- m-HfO2, defect pair of a N atom occupying an O lattice site and a H interstitial (N_O–H_i), charge +2, at a 3-fold site of O, C1 symmetry, local vibrational mode: the 3rd highest of 3, mainly a stretch of O-N: r2SCAN meta-GGA (remark: its lab check passed, but had no case like this) harmonic frequency ω 874 cm-1, harmonic wavenumber with deuterium substituted for the hydrogen atom of the defect 867 cm-1, ν̃_harm (¹⁴N → ¹⁵N at the defect's N) 860 cm-1, harmonic LVM frequency with one ¹⁶O located 1.49 Å from the defect N replaced by ¹⁸O 857 cm-1
- reactant complex of the gas-phase ligand exchange Rh(CH2CHCHCH2)Cp + AlH3 → RhH(CH2CHCHCH2) + AlH2Cp, spin-zero state: PBE0-D3(BJ)//ωB97X-D3(BJ) (remark: not checked against measurements) enthalpy relative to the separated reactants at 298 K -108.0 kJ/mol